DFT results

Q: What does PBEsol give for Li5BiO (No. 216) (at 8 GPa)?
A: The hole mass (harmonic mean over directions) is 0.210 m_e.

Task: estimate the GLLB-SC result for Li4TiO4 (No. 63) (-0.5% uniaxial strain along [001]) (remark: doubtful).
Answer: hole mass (harmonic mean over directions) 2.486 m_e

Q: What does PBE give for LiBiF4 (R-3m) (remark: doubtful)?
A: The hole mass (harmonic mean over directions) is 4.827 m_e.

Task: estimate the PBEsol result for ordered In0.4Ga0.6P0.4As0.6 (No. 8).
Answer: hole mass (harmonic mean over directions) 0.077 m_e

Q: What does SCAN give for ordered ZnGa0.5Al1.5O4 (No. 8) (+2.4% biaxial strain in the (100) plane, other dimensions held) (remark: doubtful)?
A: The hole mass (harmonic mean over directions) is 1.523 m_e.

Q: What does PBE give for ordered Sn0.5Ge0.5O2 (No. 65) (-1.5% biaxial strain in the (010) plane)?
A: The hole mass (harmonic mean over directions) is 1.411 m_e, the energy relative to the unstrained cell is 9.811 meV/atom and the mean in-plane stress, positive in tension is -9.250 GPa.

Q: What does rev-vdW-DF2 give for SeBr (No. 41) (at 6 GPa)?
A: The hole mass (harmonic mean over directions) is 0.507 m_e.

Q: What does r²SCAN+SOC give for MgO (No. 123)?
A: The hole mass (harmonic mean over directions) is 2.479 m_e.